r²SCAN predicts that the (001) surface plane of CoTaB2 in Pnma (ISPIN = 1) has a surface energy per unit area of 3.04 J m⁻².
r²SCAN gives the (130) surface plane of GaZr3O in Cmcm a surface energy per unit area of 1.57 J m⁻².